Ba4PuN5 in I4; r²SCAN shifted to the HSE06 gap; static refractive index n(0) 2.68; ε<sub>inf</sub> 7.19; index of refraction at 589 nm 3.27; static electronic birefringence 0.230; optical birefringence at 589 nm 0.329; E<sub>onset</sub> (direct absorption, α = 1/μm) 1.99 eV
Li2Ni3(P2O7)2 in P21/c; r²SCAN+U; lithium electric field gradient (V<sub>zz</sub>) 0.27 ×10²¹ V/m²; η of the EFG at Li 0.75; absolute value of eQV_zz/h at the lithium nucleus 0.265 MHz; highest ν<sub>NQR</sub>(Li) 0.144 MHz
La<sub>3</sub>PdGa<sub>3</sub> in C2/m, no. 12; r2SCAN; mean Bader basin volume V<sub>Bader</sub> of La 25.3 Å^3; mean Bader basin volume V<sub>Bader</sub> of Pd 25.6 Å^3; mean Bader basin volume V<sub>Bader</sub> of Ga 26.5 Å^3
EuI2 in Pnma; r²SCAN+rVV10; theoretical smallest direct gap 1.23 eV; theoretical electronic band gap E<sub>g</sub> with SOC included 0.99 eV